| Crystal | Symmetry | Method | Modulus of rigidity (G) [GPa] | Elastic modulus [GPa] |
|---|---|---|---|---|
| TmAgTe2 | P3m1 | r2SCAN | 14 | 39 |